(111)-oriented TiN with O on every N site of the next growth layer and H attached to one of every three such O atoms, adsorbed atomic Cl, at a coverage of 1.08/nm² by r2SCAN on r2SCAN+rVV10 geometries (remark: an idealized termination; a bond of the surface opens) => work function with the adsorbate present 3.96 eV
bare NiAl(110), intact adsorbed CH3, coverage 1.08 per nm² by r2SCAN on r2SCAN+rVV10 geometries => work function with the adsorbate present 4.42 eV
adsorbate-free Ru(0001), reacted PH3 (split into P (on Ru) and 3 × H (on Ru)), at a coverage of 0.99/nm² by r2SCAN on r2SCAN+rVV10 geometries (remark: other products may be lower) => work function with the adsorbate present 5.08 eV
bare Rh(111), intact adsorbed CoCp(CO)2, coverage 1.01 per nm² by r2SCAN on r2SCAN+rVV10 geometries (remark: at best metastable, as a reacted form is lower) => work function with the adsorbate present 4.52 eV